Computed values

Crystal; System; Functional; Remark; NQCC C_Q for Ga-71 [MHz]
low-density amorphous InGaZnO4 (4.75 g/cm³); "Ga atom (bonded to 4 O; to 5 O without the defect; 2.00 Å from the defect) at an O vacancy (charge +2; the missing O was bonded to 1 In and 2 Ga; nearest metals Ga at 1.9 Å, Ga at 2.0 Å, In at 2.4 Å, Ga at 3.3 Å and Ga at 3.5 Å)"; HSE06 on r2SCAN geometries; "such values missed their lab check; a learned potential made the glass"; 20.8